Simulation summary

## α-cristobalite SiO2(101) with 4.9 single silanols per nm², N atom (in a molecule with no bond to the surface; bonded to 2 C and Sn; accepting an H bond from O; one of 3 alike) of intact adsorbed Sn(NMe2)4, coverage 0.61 per nm²
PBEsol ΔSCF on r2SCAN+rVV10 geometries results
remark: its lab check passed, but had no case like this
E_B(N 1s) (adsorbate-free surface E_vac = 0, calibrated to one experimental line): 404.69 eV

## a-InGaZnO4 (low density, 4.75 g/cc), In atom (bonded to 4 O; to 5 O without the defect; 2.32 Å from the defect) at an O vacancy (charge +2; the missing O was bonded to 1 In, 1 Ga and 1 Zn; nearest metals In at 2.3 Å, Zn at 2.4 Å, Ga at 2.7 Å, Zn at 2.9 Å and Zn at 3.5 Å)
HSE06 on r2SCAN geometries results
remark: such values missed their lab check, which had only other elements; a learned potential made the glass; includes a lasting rearrangement of the glass
¹¹⁵In NMR quadrupolar coupling parameter C_Q: 641 MHz